First-principles data

CuO₂Pd (I4₁22, #98), temperature: 400 by Boltzmann equation in r²SCAN+U -> average phonon linewidth-to-frequency ratio at 400 K from the Boltzmann transport equation with r2SCAN+U 0.80 %, proportion of κ_lat due to intermode phonon tunnelling at 400 K (Boltzmann transport, r²SCAN+U) 0.62 %